First-principles data

- SiO2 on Si(001) (model 4), Si atom (bonded to 1 O at 1.67 Å and 3 Si at 2.31 to 2.40 Å; 2.0 Å into the Si from the interface) in a stack: HSE06 ΔSCF (remark: atoms' shifts narrowly missed their lab check; one small model of the interface; the frozen core made Si's shifts 12% too large in test molecules) core-level Si 2p binding-energy shift (relative to the mean line inside the Si) 0.81 eV